- 4H-silicon carbide, carbon self-interstitial neighboring silicon-site phosphorus, 4H polytype, charge +1, Cs symmetry, atom: the defect's P, with 4 C as neighbours: r²SCAN (remark: the ground state's spin is unsure) highest local vibrational mode (LVM) frequency with only this atom allowed to move 608 cm-1, middle principal Einstein frequency of the atom with the rest of the lattice held fixed 530 cm-1, lowest vibrational wavenumber from the single-atom partial Hessian (all other atoms frozen) 488 cm-1